Simulation summary

* Al3AsSb2 (P63mc): rSCAN mean electron effective mass 0.14 electron masses
* YScCuS2Te2O14 (P1): PBEsol (remark: doubtful) mean electron effective mass 3.80 electron masses
* Rb2PdBr4Cl2 (I4/mmm): r²SCAN mean electron effective mass 0.55 electron masses
* Ag4CdS4Se4Si2Zn (P1): PBEsol mean electron effective mass 0.13 electron masses
* ClCsF6 (R-3): PBEsol (remark: doubtful) mean electron effective mass 3.02 electron masses
* Ba8Pd4TeS3 (C2/m): r²SCAN mean electron effective mass 0.55 electron masses
* Al2SiS (I-42d): r²SCAN mean electron effective mass 0.34 electron masses
* Al2Br3P3Si2 (P31m): mTASK mean electron effective mass 0.77 electron masses